First-principles data

formula & space group & system & functional & mean outward shift of the defect site's first shell of neighbours [Å] & largest shift of a host atom [Å] \\
\hline
Au1 Pd1 Rh1 Zr1 & Pmmm & neutral vacancy on the palladium sublattice (V_Pd), 32-atom cell & r²SCAN & -0.038 & 0.062 \\
As3 La4 Se1 & P2/c & neutral vacancy on the selenium sublattice (V_Se), 32-atom cell & r²SCAN & 0.015 & 0.024 \\